DFT results

formula & symmetry & theory & energy of formation [eV per atom] \\
\hline
TaVW2 & Fm-3m & PBEsol & -0.05 \\